bare (0001) face of beta-Si3N4, N atom (bonded to 2 C, and to Si of the surface) of intact adsorbed pyridine, θ = 0.67 nm⁻² by HSE06 ΔSCF on r2SCAN+rVV10 geometries (remark: its lab check passed, but had no case like this; the surface is metastable, as it has a lower form) → core-level N 1s binding energy (from the vacuum level of the adsorbate-free surface, calibrated to one measured line) 403.70 eV, core-level N 1s binding-energy shift (relative to the substrate's own line) 1.04 eV
SiO2 (amorphous, Si-CH3 coverage 4.1 nm⁻²), N atom (in a molecule with no bond to the surface; bonded to 2 C) of intact adsorbed imidazole, θ = 0.69 nm⁻² by HSE06 ΔSCF on r2SCAN+rVV10 geometries (remark: its lab check passed, but had no case like this; one small patch, and a learned potential made the glass) → core-level N 1s binding energy (from the vacuum level of the adsorbate-free surface, calibrated to one measured line) 403.08 eV